First-principles data

We ran DFT (PBEsol) on W₂CoPt₄Cu [P4/mmm, tetragonal] and found that its electronic density of states near the Fermi level (within about 0.4 eV) is 1.186 states/eV per atom and its largest atomic spin magnetic moment is 1.356 μB.
When NbV3O8 [Pm] is calculated with HSE06 hybrid DFT, the electronic density of states near the Fermi level (within about 0.4 eV) is 0.039 states/eV per atom, the near-E_F spin polarization is 98.90 % and the largest atomic spin magnetic moment is 1.405 μB.
When a neutral Fe vacancy in FeIrRhPd [P4mm, tetragonal] (32-site supercell) is calculated with mBEEF, the electronic density of states near the Fermi level (within about 0.4 eV) is 0.989 states/eV per atom, the near-E_F spin polarization is 1.20 %, the cell spin magnetic moment is 3.635 μB and the largest atomic spin magnetic moment is 3.241 μB.
When a Hf-for-Nb substitution in NbW₄Mo [Amm2, orthorhombic] (site fraction 1/6) is calculated with DFT (PBEsol), the electronic density of states near the Fermi level (within about 0.4 eV) is 0.439 states/eV per atom.